Simulation summary

At the r2SCAN on HSE06 geometries level, Be on Hf's site in monoclinic HfO2 (P21/c) (charge -1, spin 1/2, about C1 symmetry, nucleus: O with 3 Hf at 2.11 to 2.24 Å and 1 O at 2.19 Å, with the most spin) (remark: this charge is never the stable one) shows a ¹⁷O C_Q of -9.77 MHz and a N↑ − N↓ in the atom's Voronoi cell of 0.613 electrons.
According to r2SCAN on HSE06 geometries, Re on Al's site in alpha-Al2O3 (R-3c) (charge +1, spin 3/2, about C3 symmetry, nucleus: O with 3 Al at 1.88 to 2.07 Å and 1 Re at 2.02 Å, 2.02 Å from the atom with the most spin, mean of 3 alike) has a ¹⁷O C_Q of 2.73 MHz and a N↑ − N↓ in the atom's Voronoi cell of 0.086 electrons.
According to r2SCAN on HSE06 geometries, Li on Ga's site next to N on O's site in beta-Ga2O3 (C2/m) (charge +1, spin 1, on the Ga site with 4 O at a mean 1.84 Å and the O site with 3 Ga at a mean 1.91 Å, about C1 symmetry, nucleus: O with 1 N at 1.27 Å, 1 Li at 1.92 Å and 1 Ga at 1.99 Å, 1.27 Å from the atom with the most spin) has a ¹⁷O C_Q of -9.08 MHz and a N↑ − N↓ in the atom's Voronoi cell of 0.398 electrons.